Ag2S2SnTe2Zn [Fmm2], neutral antisite Ag on the Te sublattice, 32-atom supercell, elemental reference states by PBEsol -> formation energy 1.36 eV
Ag2GeSSe2 (100) [Cmc21], 6.1-Å-thick slab by HSE06 -> surface formation energy 0.11 J/m²
BiPd3 [Pmma] by HSE06 -> electronic DOS in a window of about ±0.4 eV centered on the Fermi energy 0.362 states/eV per atom
Co5Ni2Al7 [P-1], neutral Al-on-Co antisite (site 1 of 3), 28-atom cell, from the pure elements by SevenNet-l3i5 (machine-learned potential) -> formation energy 1.47 eV
Cd3MgY2Zn [Cm] by PET-MAD-S 1.6 (machine-learned potential) -> bulk modulus 58 GPa
AlIn3Sb4 [R3m], Te atom occupying a Sb lattice site (site 4 of 4), 1 out of 16 by MACE-MPA-0 (machine-learned potential) -> substitution energy -0.33 eV
In2Nb5Ta [I4/mmm] by PBEsol -> bulk modulus 158 GPa
Ge2S5Se5Sn3 [Cm], atomically thin sheet, layer number N = 1 by SevenNet-l3i5+D3(BJ) (machine-learned potential) -> cleavage energy E_cl 0.33 J/m²
ZrTi3Te8, neutral Zr-on-Ti antisite in a sheet, 36-atom cell by HISS -> calculated HOMO-LUMO gap 0.041 eV
IrLaP2Ru (100) [P4/nmm], 6.3-Å-thick slab by r2SCAN -> surface formation energy 1.53 J/m²
Fe2Co3Ni2, (100) film, about 8 Å thick (on the ordered crystal's own axes), with Mn for the outermost Fe by HSE06 -> electronic DOS in a window of about ±0.2 eV centered on the Fermi energy 0.285 states/eV per atom, degree of spin polarisation around E_F -1.17 %, highest spin magnetic moment among all atomic sites 4.187 μ_B
LiO8W2Yb [P2/c], neutral O monovacancy (site 3 of 4), 48 atoms/cell by PBEsol (remark: doubtful) -> electronic DOS in a window of about ±0.4 eV centered on the Fermi energy 1.593 states/eV per atom
Pt3SeTe5 (10-10) [P31m], 18.1-Å-thick slab by r2SCAN -> calculated VBM–CBM gap 0.00 eV
CuHfMoTi (110) [P4mm], 9.1-Å-thick slab by LDA -> work function φ 4.58 eV
AlGa5N5P [P1] by PBEsol -> onset energy of strong light absorption (abs. coeff. 10/μm) 3.352 eV, reflectance at 589 nm 22.37 %, RI at 589 nm 2.786, optical extinction coefficient at a wavelength of 589 nm 0.151, RI at 193 nm 2.626, optical extinction coefficient at a wavelength of 193 nm 1.820
K2RbSb3Sn [Cm] by SevenNet-l3i5 (machine-learned potential) (remark: without LO-TO splitting) -> maximum zone-center phonon frequency (no LO-TO splitting) 126 1/cm
AsRhSr [P63/mmc], neutral Sr self-interstitial, 24 atoms/cell by r2SCAN -> electronic DOS in a window of about ±0.4 eV centered on the Fermi energy 0.624 states/eV per atom
BaY4In5 [P4/mmm], (110) surface, 5.3 Å film by HSE06 -> calculated VBM–CBM gap 0.00 eV
Al2PSb [Pmc21], (110) surface, 10.6 Å film by PBEsol -> surface formation energy 0.62 J/m²
CoSi2Zr3 [Pnma] by r2SCAN -> calculated VBM–CBM gap 0.00 eV
Pb4S4SeSn (010) [Cm], 8.4-Å-thick slab by LDA (remark: doubtful: it includes the strain energy of another functional's geometry) -> surface formation energy 0.51 J/m²
As2PdZr (100) [P4/nmm], 7.7-Å-thick slab by PBEsol -> surface formation energy 1.43 J/m²
Co3NiV2 [C2] by r2SCAN (remark: doubtful) -> volume 11.4 A^3/atom
Hf3Zr5N8 [R-3m], Ta substituting for Zr (site 3 of 3), 1 in 10 by r2SCAN -> length of lattice vector a 6.432 Å, lattice parameter c 15.79 Å, average bond length at the dopant site (6 nearest neighbors) 2.276 Å, relative variation of the volume per atom -0.851 %